Simulation summary

At the RPBE//rev-vdW-DF2 level, the reaction HCl* + O* → OH* + Cl* on Al-terminated γ-TiAl(110) (remark: not checked against measurements) shows a ΔE_rxn (species adsorbed separately) of -0.40 eV. According to r²SCAN ΔSCF, an In atom (with a share of the trapped electrons; neighbours O at 2.13, 2.20, 2.29 and 2.33 Å; nearest metal Zn at 2.66 Å; 1.62 Å from the defect) at an O vacancy (charge 0; the missing O was bonded to 1 In, 2 Ga and 1 Zn; nearest metals In at 1.6 Å, Zn at 2.0 Å, Ga at 2.3 Å, Ga at 2.5 Å and Ga at 2.8 Å) in amorphous-phase InGaZnO4 (remark: not checked against measurements; a learned potential made the glass) has a core-electron binding energy shift ΔCEBE of In 3d from the In mean in the defect-free film of -0.59 eV. According to r²SCAN+rVV10, the band of the N-H stretch of NH bonded to Mo and N (mixed with the antisymmetric N-H stretch of hydrogen-bonded NH2 bonded to N; one mode per cell) at the reacting site after the step N-MoF5* + N2H4 → N-MoF4(NHNH2)* + HF (earlier: MoF6 binds at N-H and loses F as HF; one surface proton had also moved) on (0001)-oriented β-Si3N4 with 6.0 NH2 and 6.0 NH surface species per nm² (1.5 nm² supercell) (remark: such values missed their lab check in r2SCAN+rVV10; the product may have lower forms; rough for a hydrogen-bonded group) has an anharmonic wavenumber estimated from a Morse potential of 3336 cm^-1. According to HSEsol, Y(Al) in AlN (most stable configuration of each charge state) (remark: not checked against measurements) has a relaxation volume at charge +1, Fermi level at the top of the valence band of 11.9 Å³, a relaxation volume in charge state +1 with the Fermi level at the conduction band minimum of 18.7 Å³, a sensitivity of the defect formation energy to biaxial tensile strain in the (001) plane, charge state +1, electron chemical potential at the VBM of -178 meV/%, a strain sensitivity of the defect formation energy under [100] uniaxial tensile stress, signed minimum over orientations (q = +1, Fermi level at VBM) of -68 meV/% and a max ∂E_form/∂ε for [100] uniaxial stress, tension positive, maximum taken over orientations, charge state q = +1, εF = VBM of -53 meV/%. At the a collision-limit estimate on CCSD(T)//PBE0-D3(BJ) level, the gas-phase reaction SiF3(NMe2) → SiF2(NMe2) + F (remark: not checked against measurements) shows a log10 of the upper-bound first-order rate constant (s⁻¹) in the high-pressure limit at 200 °C of -57.7, a log10 of the upper-bound first-order rate constant (s⁻¹) in the high-pressure limit at 300 °C of -44.6 and a log10 of the upper-bound first-order rate constant (s⁻¹) in the high-pressure limit at 400 °C of -35.3. According to r²SCAN ΔSCF, the mean line of the regular O atoms 3 to 5.5 Å from the metal in the amorphous SiO2 in a stack of metal-insulator-metal stack of amorphous HfO2 and amorphous SiO2 with TiN(001) electrodes (oxygen excess of 1.7 nm⁻²) (remark: one small model of the interface; the shift's zero is unsure by a few tenths of an eV; includes this model's interface dipole) has a core-level shift (CLS) of O 1s from its mean binding energy in amorphous HfO2 between 3 and 5.5 Å from the metal of 1.30 eV. According to transition-state theory on r²SCAN+rVV10, the reaction Ti(NMe2)4 → Ti(NMe2)3* + NMe2* (Ti(NMe2)4 = tetrakis(dimethylamido)titanium) at a full inhibitor layer of bis(dimethylamino)dimethylsilane (bound by SiMe2(NMe2)2 → SiC6H17N2* + ½ H2; 1.9 per nm²), less one molecule per cell, on clean Ru(0001) (cell footprint 1.57 nm², gas pressure set to 10 Pa) (remark: not checked against measurements; from a constrained structure, not a true saddle; the inhibitors move aside, over an unknown barrier; the product can fall back, so it assumes a further step that takes 1 s; the top may be a constrained point on the way into the layer; with estimated vibrations) has a log₁₀ of the net reaction rate per surface site (s⁻¹) at 150 °C, side reactions ignored of -0.8, a log₁₀ of the net reaction rate per surface site (s⁻¹) at 250 °C, side reactions ignored of -2.7 and a log₁₀ of the net reaction rate per surface site (s⁻¹) at 350 °C, side reactions ignored of -5.4. At the r2SCAN level, Mo [#229] ([111] tensile test at a constant confining pressure of 8 GPa, other stresses relaxed, stress and strain measured from the hydrostatically compressed state) shows a spacing of the Mo-Mo neighbours stretched most by the load at 0% strain in tension of 2.704 Å, a spacing of the Mo-Mo neighbours stretched most by the load at 1% strain in tension of 2.731 Å, a spacing of the Mo-Mo neighbours stretched most by the load at 2.5% strain in tension of 2.771 Å, a spacing of the Mo-Mo neighbours stretched most by the load at 5% strain in tension of 2.839 Å, a spacing of the Mo-Mo neighbours stretched most by the load at 7.5% strain in tension of 2.907 Å and a spacing of the Mo-Mo neighbours stretched most by the load at 10% strain in tension of 2.974 Å. At the CCSD(T)//ωB97X-D3(BJ) level, H⁺ fragment ion production via e⁻ + SiH3Br → SiH2Br + H⁺ + 2e⁻ in the gas phase (remark: not checked against measurements) shows a thermochemical reaction threshold ΔE(0 K) of 17.47 eV. At the ωB97M-V//ωB97X-D3(BJ) level, the initial complex of MoF6 with AlH3 on the gas-phase ligand-exchange pathway to MoHF5 + AlH2F (total electron spin 0) (remark: not checked against measurements) shows a relative enthalpy ΔH at 298 K (isolated reactants taken as zero) of -19.8 kJ mol⁻¹. According to optB88-vdW//r²SCAN+rVV10, MoO2Cl2 adsorbed on a full inhibitor layer of acetylacetone (enol) (bound by Hacac + OH* → C5H7O2* + H2O; 3.6 per nm²), less one molecule per cell, on a-Al2O3 (7.2 OH/nm²) (1.11 nm² surface unit cell) (remark: not checked against measurements; it binds more strongly between the inhibitors; one patch of a glass that a learned potential made; the slab has a lower form) has an E_ads of the molecule (negative = bound) of -0.47 eV. According to HSE06, Fe(Hf) in baddeleyite-type HfO2 (charge -1, spin 5/2, about C1 symmetry, nucleus: O with 3 Hf at 2.11 to 2.23 Å and 1 Fe at 2.20 Å, 2.2 Å from the atom with the most spin) has a Fermi contact hyperfine coupling a_iso of ¹⁷O of -7.53 MHz, an anisotropic part b of the ¹⁷O hyperfine interaction (A∥ = a_iso + 2b) of -2.56 MHz, an oxygen-17 quadrupole coupling constant (QCC) of -0.85 MHz, a quadrupolar asymmetry parameter ηQ of 0.50, a ∫(ρ↑ − ρ↓) dV over the atom's Voronoi cell of 0.071 electrons and a Ns↑ − Ns↓ in the atom's PAW sphere of 0.005 electrons. At the r2SCAN level, a Zn atom (bonded to 5 O; 2.58 Å from the defect) at interstitial H (charge -1; as H on metal; nearest metals Zn at 1.7 Å, In at 1.8 Å, Zn at 2.6 Å, Zn at 3.1 Å and Ga at 3.2 Å) in amorphous In-Ga-Zn-O (In:Ga:Zn = 5:1:3) (remark: not checked against measurements; a learned potential made the glass; usually not the lowest form at this charge; without the cell's charged background, about 0.2 eV higher per unit of positive charge; with the core hole its sign may differ) shows an initial-state Zn 1s core-level binding energy shift relative to the Zn average in the defect-free film of -0.53 eV and an initial-state ΔBE(Zn 1s) vs. the same atom without the defect of 0.03 eV. According to HSE06 on r²SCAN geometries, a Ga atom (neighbours O at 1.82, 1.82, 1.87 and 1.88 Å; nearest metal Zn at 3.04 Å; 3.81 Å from the defect) at an O vacancy (charge +1; the missing O was bonded to 1 In, 1 Ga and 2 Zn; nearest metals In at 1.6 Å, Zn at 2.3 Å, Zn at 2.5 Å, Ga at 2.7 Å and Zn at 3.5 Å) in amorphous In-Ga-Zn-O (In:Ga:Zn = 1:1:2) (remark: a learned potential made the glass; this form is never the stable one in HSE06) has a Ns↑ − Ns↓ in the atom's PAW sphere of -0.001 electrons, a p-electron spin moment of the atom within its PAW sphere of -0.002 electrons and an atomic d spin population ρd within the PAW radius of 0.001 electrons. At the ωB97M-V//ωB97X-D3(BJ) level, gaseous AsF4 (name: arsenic tetrafluoride) shows a change in cation energy upon geometry optimization from the neutral structure of -2.20 eV and an E(anion, optimized) − E(anion, neutral geometry) of -1.18 eV. According to r2SCAN, Re(Al) in θ-CuAl2 [#140] (remark: not checked against measurements) has a relaxation volume of -4.8 Å³, a biaxial strain coefficient of the formation energy, (001) plane, tensile strain positive of -18 meV/% and a slope of defect formation energy vs. axial tensile strain, uniaxial stress in the [100] direction of -6 meV/%. At the ωB97X-D3(BJ) level, gaseous In(vinyl)3⁻ (doublet, anion of: trivinylindium) shows a zero-point vibrational energy of 3.328 eV. At the detailed balance with unit sticking on r²SCAN+rVV10//rev-vdW-DF2 level, H2O surface species on a Mo3Si(110) slab with silicon termination (remark: the same calculation in rev-vdW-DF2 missed its lab check on binding energies) shows a log10 k_des (s⁻¹) at 200 °C of 8.9, a log10 k_des (s⁻¹) at 300 °C of 10.0 and a log10 k_des (s⁻¹) at 400 °C of 10.7. According to PBE0-D3(BJ)//ωB97X-D3(BJ), the gas-phase dissociative electron attachment e⁻ + TeCl(OiPr) → Te(OiPr)⁻ + Cl (remark: not checked against measurements) has a thermochemical reaction threshold ΔE(0 K) of 0.94 eV. According to r2SCAN, wurtzite-structure ZnO alloyed with Mg at 25% cation-site occupancy, Mg atoms filling entire columns along c (Zn36Mg12O48 supercell, zero stress, monodomain) (remark: not checked against measurements) has a piezoelectric constant e33 of 1.34 C m⁻², a piezoelectric constant e31 of -0.62 C m⁻², a piezoelectric constant e15 of -0.47 C m⁻² and an effective piezoelectric stress coefficient e31,f of a clamped film of -1.32 C m⁻². At the r2SCAN level, an In atom (bonded to 6 O; 3.79 Å from the defect) at an O vacancy holding two H (charge +2; as one H on metal and a hydroxyl; the missing O was bonded to 1 In, 1 Ga and 1 Zn; nearest metals Zn at 1.7 Å, Ga at 2.0 Å, In at 2.8 Å, Zn at 3.3 Å and Zn at 3.3 Å) in amorphous In-Ga-Zn-O (In:Ga:Zn = 5:1:6) (remark: such values missed their lab check, which had only other elements; a learned potential made the glass) shows a ¹¹⁵In quadrupolar coupling constant C_Q of -133 MHz and a ηQ of 0.64. According to ωB97M-V/SMD//B3LYP-D4 with 12 explicit outer waters, the aqueous equilibrium [Si(C2H4NO2)(OH)4]⁻ + H2O ⇌ [Si(C2H4NO2)(OH)5]²⁻ + H⁺ (ligand, in any protonation state: glycinate) (remark: this method missed its lab check; the method's mean absolute error on like measurements is 1.6 log units) has a −log Ka at 25 °C of 13.0 and a standard Gibbs free energy of reaction at 25 °C of 74.5 kJ mol⁻¹. According to r²SCAN+rVV10//rev-vdW-DF2, the elementary step MoO(HCl)NCl3* → MoONCl3* + HCl* on the Mo/N termination of β-Mo2N(001) (remark: this method puts whole depositions too far uphill) has a ΔE_rxn (species adsorbed separately) of -0.07 eV. According to transition-state theory on r²SCAN+rVV10, the reaction O-H* + Hf(MeCp)2Me(OMe) → O-Hf(MeCp)2Me* + MeOH (Hf(MeCp)2Me(OMe) = methoxo(methyl)bis(methylcyclopentadienyl)hafnium) at a full inhibitor layer of bis(dimethylamino)dimethylsilane (bound by SiMe2(NMe2)2 + H* → SiC4H12N* + C2H7N; 2.1 per nm²) on a-SiO2 (4.1 OH/nm²) (cell footprint 1.45 nm², gas pressure set to 10 Pa) (remark: not checked against measurements; one patch of a glass that a learned potential made; the slab has a lower form; with estimated vibrations) has a log₁₀ of the net reaction rate per surface site (s⁻¹) at 150 °C, side reactions ignored of -13.2, a log₁₀ of the net reaction rate per surface site (s⁻¹) at 250 °C, side reactions ignored of -11.8 and a log₁₀ of the net reaction rate per surface site (s⁻¹) at 350 °C, side reactions ignored of -10.8. According to r2SCAN, Al-doped tetragonal (P42/nmc) HfO2 with Al on 6.25% of cation sites and compensating vacancies on 1.56% of O sites (lattice-matched to the polar phase's (001) plane under 0% biaxial strain, own minimum-energy orientation, cation disorder from a single Hf30Al2O63 SQS) (remark: not checked against measurements; the tetragonal cell is distorted, and is tetragonal only on average) has a shortest pseudocubic lattice parameter of 5.010 Å, a pseudocubic lattice parameter bpc, with apc ≤ bpc ≤ cpc of 5.064 Å and a largest pseudocubic lattice parameter of 5.244 Å. At the HSE06 level, the V(N)–Al(Si) pair in sinoite (Si2N2O) (charge +1, spin 1/2, about C1 symmetry, nucleus: Si with 1 O at 1.59 Å and 2 N at 1.69 Å, 3.12 Å from the atom with the most spin) (remark: this charge is never the stable one; not fully relaxed) shows a ∫(ρ↑ − ρ↓) dV over the atom's Voronoi cell of 0.275 electrons, a Ns↑ − Ns↓ in the atom's PAW sphere of 0.017 electrons, an atomic p spin population ρp (PAW sphere) of 0.051 electrons and a Nd↑ − Nd↓ in the atom's PAW sphere of 0.016 electrons. At the CCSD(T)//ωB97X-D3(BJ) level, the gas-phase DEA reaction TaBr2 + e⁻ → TaBr⁻ + Br (remark: not checked against measurements; includes a large, rough spin-orbit shift; a ground state's spin is unsure) shows a thermochemical reaction threshold ΔE(0 K) of 3.06 eV. At the r2SCAN level, Al on Ga's site with added H near the interface of amorphous Al2O3 on amorphous InGaZnO4 (6.3 Å into the amorphous InGaZnO4 from interface 1) (remark: one site in one model; shallow levels aren't counted; includes a wider rearrangement of the stack) shows a thermodynamically stable charge state for all Fermi levels in the gap of amorphous InGaZnO4 of 1 e. At the r²SCAN+rVV10 level, a cubic GaN (100) slab model (rock salt, Fm-3m, 5 cation layers, no substrate) (pristine surface) (remark: not checked against measurements) shows a surface energy per unit area (mean of both faces) of 1.4 J m-2, an energy relative to bulk wurtzite (P63mc) of 1178.4 meV per cation, an energy of the crystal that it was cut from relative to the bulk wurtzite (P63mc) phase of 867.8 meV per cation and an unsigned vacuum potential jump ΔV_vac between opposite faces of 0.01 eV. At the ωB97X-D3(BJ) level, gaseous HfCl⁻ (triplet, anion of: hafnium monochloride) shows a zero-point vibrational energy of 0.017 eV and an ω_harm of 276 cm^-1. At the detailed balance with unit sticking on rev-vdW-DF2 level, HCl adsorbed on Al-terminated RuAl(100) (remark: this method missed its lab check on binding energies) shows a log10 k_des (s⁻¹) at 200 °C of 11.2, a log10 k_des (s⁻¹) at 300 °C of 11.7 and a log10 k_des (s⁻¹) at 400 °C of 12.0. At the r2SCAN level, wurtzite AlN co-doped with Be (12.5% of cation sites) and Si (12.5% of cation sites) (stress-free, Al36Be6Si6N48 SQS supercell, one configuration) (remark: the same calculation in r2SCAN+rVV10 missed its lab check) shows an in-plane optical dielectric constant (perpendicular to c) of 4.25 and an ε∞ parallel to c of 4.46.